Calculations on delafossite ScCuO2 in No. 166 (temperature: 300, bands: hse06, carriers: holes, doping: 19) with strained cells' levels (r2SCAN, without spin-orbit coupling) yield a hole deformation potential of 0.7 eV.